monoclinic Al1 Ga1 S1 Se2 (space group Cc), point defect V_Al^{0}, 30-atom host supercell by r²SCAN+D3(BJ) -> net spin moment of the cell 1 μB, largest spin moment on one atom 0.324 μB
Cl1 Co1 F1, point defect V_Co^{0} in a sheet, 36-atom host supercell by WC -> net spin moment of the cell 35 μB, largest spin moment on one atom 2.611 μB